Calculations on CH₃CH₂CH₂CH/Ir(100) with optB88-vdW//rev-vdW-DF2 (remark: the same calculation in rev-vdW-DF2 missed its lab check) yield a formation energy w.r.t. CH₄(g) + H₂(g) of 1.87 eV.
With r2SCAN+rVV10, we obtain for the ligand transfer F* + Sn(acac)2 → acac* + SnF(acac), which hands acac to a top Mg atom (originally bonded to 5 F) on (110) facet of MgF₂ (1.58 nm² surface cell) a zero-point vibrational energy correction to the adsorption energy before reaction of 0 eV and a zero-point correction to ΔEr, non-interacting reactants to non-interacting products of -0.01 eV.
With G0W0@ωB97X-D3(BJ)//ωB97X-D3(BJ), we obtain for gaseous SiF(OH)2 (name: fluorodihydroxosilicon) (remark: not checked against measurements) a binding energy of occupied level 1 counted down from the HOMO, degenerate levels counted once of 9.2 eV, a binding energy of occupied level 2 counted down from the HOMO, degenerate levels counted once of 13.0 eV, a binding energy of occupied level 3 counted down from the HOMO, degenerate levels counted once of 13.3 eV, a binding energy of occupied level 4 counted down from the HOMO, degenerate levels counted once of 14.3 eV, a binding energy of occupied level 5 counted down from the HOMO, degenerate levels counted once of 14.9 eV and a binding energy of occupied level 6 counted down from the HOMO, degenerate levels counted once of 15.9 eV.
With HSE06 on r2SCAN geometries, we obtain for an O atom (bonded to 3 In; 3.36 Å from the defect) at an O vacancy holding one H (charge +1; as H on metal; the missing O was bonded to 3 In and 1 Ga; nearest metals Ga at 1.9 Å, In at 2.3 Å, In at 2.6 Å, In at 2.7 Å and Ga at 3.6 Å) in amorphous indium-gallium oxide (1:1 In:Ga) (remark: such values missed their lab check; a learned potential made the glass) a nuclear quadrupole coupling constant C_Q of ¹⁷O of 4.59 MHz.